Computed values

r2SCAN+SOC run on Bi₂TiHf₃P₂ (space group P3m1), Bi-site Sb (next to 6 Hf), 1 out of 8 (remark: doubtful: it includes the strain energy of another functional's geometry) finished: substitutional energy = -0.79 eV
GGA-PBEsol run on Al₁₀Pb₂Ga₁₃N₂₅ (space group P1), dopants on mutually distant sites (remark: doubtful: the reference from which the result counts may be unsound) finished: energy change ΔE on forming the pair from isolated defects = -0.294 eV
r2SCAN meta-GGA run on Hg₇Se₂Te₅ (space group Cm), neutral Se-site vacancy (site 1 of 2), 42-atom supercell, elemental reference states finished: E_form = 1.30 eV
r2SCAN meta-GGA run on GaIn₂BSb₄ (space group Pmm2) finished: density of states within about 0.4 eV of the Fermi energy = 0.060 states/eV per atom
r2SCAN meta-GGA run on ZrMoSeTe3 (space group P3m1), neutral Te vacancy (site 3 of 3), 24-atom cell (remark: doubtful: the average over energy may be far from the value at the Fermi level itself, and can even change the other way) finished: density of states within about 0.4 eV of the Fermi energy = 0.249 states/eV per atom
DFT-LDA run on HgNO₃I (space group Pnma) finished: calculated band gap = 2.00 eV
r2SCAN+D3(BJ) run on CuPdBr₆ (space group C2/m) finished: net magnetic moment μ = 0.12 Bohr magnetons per atom
GGA-PBEsol run on Rh₂MoW (space group I4/mmm), neutral Mo-on-W antisite defect, 32-atom supercell, elemental reference states finished: E_form = -0.01 eV
r2SCAN meta-GGA run on Al₈Cu₄Yb (space group Immm), neutral Cu-on-Al antisite defect (14-fold site), simulation box of 26 atoms finished: average displacement of first-nearest-neighbor atoms away from the defect site = -0.027 Å, largest host-atom relaxation distance = 0.095 Å
r2SCAN+rVV10 run on Bi₂NiF₈, neutral F-site vacancy (next to 2 Ni) in a sheet, simulation box of 33 atoms (remark: doubtful) finished: ionization potential = 4.93 eV
PET-OMat-S+D3(BJ) (machine-learned potential) run on magnesium hexafluorotitanate (space group Fm3̄m), Mg-site Au, 1 out of 8 finished: substitutional energy = 9.13 eV
Stillinger-Weber (force field) run on Zn₆Se₅Te (space group P31m), (101̄0) surface, 18.1 Å thick finished: E_surf = 0.91 J/m²
GGA-PBEsol run on HfTlSe₂Cl (space group P2₁/m), (001) surface, 8.5 Å thick finished: ionization potential = 5.66 eV
SevenNet-l3i5 (machine-learned potential) run on PdTa₂Ti₅ (space group Fmm2), neutral O interstitial, 32-atom supercell, elemental reference states (remark: doubtful) finished: E_form = -5.13 eV
HSE06 hybrid DFT run on Ga₄InCu₃Ca₂ (space group P4̄m2), In-site Ge, 1 out of 4 finished: substitutional energy = -0.13 eV
optB88-vdW run on Nb2Ge (space group I4/mcm), neutral N interstitial, 24-atom cell, Nb-rich (remark: doubtful: it includes the strain energy of another functional's geometry) finished: E_form = -1.10 eV